Simulation summary

Fe$_{13}$Ni$_{3}$ (Amm2) by r²SCAN => calculated VBM–CBM gap 0.00 eV
Pd3ErS4 (211) (No. 223) by RPBE => specific surface energy 0.48 J/m2
fergusonite lutetium niobate (C2/c), gallium interstitial defect by the study of a defect (r²SCAN, against HSE06's band edges) => ΔH$_{f}$ of the defect at E$_{F}$ = E$_{VBM}$ + E$_{g}$/2 in its most favorable growth limit 1.09 eV, interstitial E$_{f}$ at E$_{F}$ = E$_{g}$/2 (elemental chemical potential) 1.09 eV
LaCuZn (P-62m) by r²SCAN => shear elastic modulus 15 GPa, elastic modulus (E) 41 GPa
Zr$_{2}$V$_{2}$C$_{3}$ (C2/m), compare: mixture by RPBE => RPBE equilibrium volume 12.69 Å3/atom, formation energy computed using the RPBE functional -0.677 eV per atom
Bi$_{8}$Sb$_{7}$PO$_{32}$ (P-1) by r²SCAN => mean atomic volume 12.8 Å3/atom
CaAsI (P21/m), (001) surface by r²SCAN => electron work function 4.56 eV
HfTi$_{4}$N$_{4}$(001) slab (I4/m) by the study of adsorption in HSE06 (starting from r²SCAN's structures) => ΔE_H* (HSE06) -0.48 eV, OH adsorption energy (HSE06) -1.59 eV, atomic hydrogen adsorption energy minus OH adsorption energy with the HSE06 hybrid functional 1.11 eV
Ba$_{7}$MgRu$_{16}$O$_{48}$ (P31m) by r²SCAN => bulk modulus 82 GPa
Ca$_{6}$SiO$_{8}$ (Fm-3m) by HSE06 => calculated VBM–CBM gap 4.34 eV
SrCaTi$_{2}$O$_{6}$ (Cmcm) by r²SCAN => mass per unit volume 4.59 g/cm3, energy above the convex hull of competing phases 15 meV/atom, cohesive energy E$_{c}$ 6.46 eV per atom
Sr$_{2}$GaN (Cmcm) by HSE06 => ΔE$_{f}$ -0.40 eV per atom